Computed values

compound  symmetry  system  theory  remark  enthalpy of formation [eV per atom]
Ba$_2$Cu$_2$PBiO  Cm  -  PBEsol  -  -0.92
Pb2CdS3  I4/mmm  -  r2SCAN  -  -0.69
ordered In$_{0.5}$Al$_{1.5}$NAs  Cm  -  mBEEF  doubtful: it includes the strain energy of another functional's geometry  -0.51
Sr$_2$Ca$_3$Pt$_2$  C2/m  -  mBEEF  -  -0.61
PuNi$_3$  Pm$\bar{3}$m  -  SevenNet-l3i5 (machine-learned potential)  -  -0.06
ordered Cs$_{0.5}$Rb$_{0.5}$MgSb$_{0.5}$P$_{0.5}$  P$\bar{3}$m1  -  PBEsol  -  -0.42
Sn2CdS3  Cmmm  Cmmm order  r2SCAN  -  -0.50
Rh$_2$TiGe  Fm$\bar{3}$m  -  rSCAN  -  -0.70